Simulation summary

tetragonal CrZn3 intermetallic [I4/mmm] / PBEsol / net spin moment: 0.65 μB/atom
Fe2PtAl3 [P4/mmm], +2% uniaxial strain along [100] / r2SCAN / net spin moment: 0.10 μB/atom
UO2Br [Cmcm], +2.4% uniaxial strain along [100] / HSE06+D3(BJ) / net spin moment: 0.25 μB/atom
hexagonal titanium chromium aluminum carbide (TiCr2AlC2) [P63/mmc], +1% uniaxial strain parallel to [0001] / r2SCAN / net spin moment: 0.46 μB/atom
tetragonal neptunium nickel germanide (NpNi2Ge2) [I4/mmm] / r2SCAN (remark: not the ground state) / net spin moment: 0.82 μB/atom
tetragonal ordered Mg0.5Cd0.5CoNiIn [P-4m2], P = 8 GPa / PBEsol / net spin moment: 0.00 μB/atom
tetragonal Fe4Pt4Ni intermetallic [I4/mmm], P = 8 GPa / HSE12 / net spin moment: 1.76 μB/atom
trigonal titanium manganese chromium oxide (TiMnCrO6) [P312], under +2.4% shear between [0001] and [1-100] / HSE06 (remark: not the ground state) / net spin moment: 0.56 μB/atom
tetragonal Nb2MnPt9 intermetallic [P4/mmm] / HSE06 / net spin moment: 0.42 μB/atom
tetragonal iron indium sulfide (FeIn2S4) [I-4], -1% (110) biaxial strain / PBEsol / net spin moment: 0.57 μB/atom
hexagonal gold copper iron oxide (AuCuFe2O4) [P-6m2], -2.4% (0001) biaxial strain / PBEsol (remark: doubtful: it relaxed to a cell whose proportions differ from the given one's by over 8%) / net spin moment: 0.27 μB/atom
trigonal manganese selenide (MnSe) [P-3m1], +2% biaxial strain in (0001), no Poisson relaxation / r2SCAN+rVV10 / net spin moment: 0.00 μB/atom